Computed values

Q: What does DFT-HSE06 give for Al2N6ScY3 in C2/m, no. 12?
A: The cell volume per atom is 12.2 Å^3/atom.

Task: estimate the DFT-r2SCAN result for Mo10Ta4TiW in Cmmm, no. 65.
Answer: cell volume per atom 16.1 Å^3/atom

Task: estimate the PET-OMat-S+D3(BJ) (machine-learned potential) result for HgIn4Sb4Se in Cm, no. 8 (remark: doubtful).
Answer: cell volume per atom 34.1 Å^3/atom

Task: estimate the rev-vdW-DF2 result for Bi3Te4 in C2/m, no. 12.
Answer: cell volume per atom 34.5 Å^3/atom

Task: estimate the MACE-MPA-0 (machine-learned potential) result for Pd2NiSn4 in R-3m.
Answer: cell volume per atom 21.1 Å^3/atom

Q: What does rVV10 give for Pd2SeS3 in Pc?
A: The cell volume per atom is 20.6 Å^3/atom.

Task: estimate the DFT-r2SCAN result for I3K2Rb in P-3m1, no. 164.
Answer: cell volume per atom 46.6 Å^3/atom

Q: What does DFT-r2SCAN give for Al2O7V2 in C2/c, no. 15?
A: The cell volume per atom is 11.4 Å^3/atom.